{"formula": "cubic Ru₄Al₃Ge", "sg": "Im-3m", "xc": "WC", "remark": "doubtful: it includes the strain energy of another functional's geometry", "energy of mixing from RuAl and RuGe in the Pm-3m structure [meV/atom]": -37.43}